First-principles data

According to r²SCAN, the (101) orthorhombic Fe8 Mn1 Rh3 surface (#47) has a surface energy per unit area of 2.45 J m-2.
At the r²SCAN+rVV10 level, the (0001) surface of TlScTe2 (R-3m) (another cut) (remark: may be polar) shows a surface energy per unit area of 0.68 J m-2.
According to r²SCAN, the (100) orthorhombic Al3 Pd5 surface (#55) has a surface energy per unit area of 1.68 J m-2.
According to r²SCAN, the (001) tetragonal Hf1 N1 Ta2 surface (#129) has a surface energy per unit area of 2.01 J m-2.
According to r²SCAN, the (112) monoclinic Si2 Te3 surface (#8) has a surface energy per unit area of 0.20 J m-2.
According to r²SCAN, the (10-11) surface of PdHg (P63/mmc) has a surface energy per unit area of 0.78 J m-2.
At the r²SCAN level, the (11-21) hexagonal Si5 Y3 surface (#189) shows a surface energy per unit area of 1.04 J m-2.
According to r²SCAN, the (100) monoclinic Al1 B1 O3 surface (#15) has a surface energy per unit area of 0.91 J m-2.